We ran rev-vdW-DF2//r2SCAN+rVV10 on the reaction O-[C3H9Si]* + LaCp3 → O-La(C5H5)2* + [C3H9Si]C5H5 (LaCp3 = tris(cyclopentadienyl)lanthanum) at a full inhibitor layer of (dimethylamino)trimethylsilane (bound by SiMe3(NMe2) + H* → SiC3H9* + C2H7N; 2.8 per nm²) on amorphous SiO2 with 4.1 OH/nm² (in-plane cell area 1.45 nm²) (remark: not checked against measurements; one patch of a glass that a learned potential made; the slab has a lower form) and found that its reaction energy from the separated reactants to the adsorbed products is 0.93 eV and its overall reaction energy, separated reactants to separated products is 0.59 eV. When the reaction HfCl4 → HfCl3* + Cl* at a full inhibitor layer of octylphosphonic acid (bound by OctPO3H2 → PC8H18O3* + ½ H2; 5.4 per nm²) on bare W(110) (1.48 nm² cell, gas at 10 Pa) is calculated with transition-state theory on r2SCAN+rVV10 (remark: not checked against measurements; a higher saddle may lie on the way; from a constrained structure, not a true saddle; includes a rearrangement of the surface; other bonds change too; the inhibitors move aside, over an unknown barrier; with estimated vibrations), the base-10 logarithm of the per-site net rate in s⁻¹ at 150 °C, assuming no competing reactions is -22.7, the base-10 logarithm of the per-site net rate in s⁻¹ at 250 °C, assuming no competing reactions is -18.7 and the base-10 logarithm of the per-site net rate in s⁻¹ at 350 °C, assuming no competing reactions is -15.9.